Simulation summary

Crystal  Symmetry  Theory  net spin moment [μB per atom]
scandium manganese hydride (Sc2MnH6)  #225  r²SCAN  0.07
sodium zirconium selenide (NaZrSe2)  #166  HSE  0.00
Na-Sn-Bi compound Na4Sn5Bi3  #160  r²SCAN  0.00
TaBaO2N  #26  r²SCAN  0.00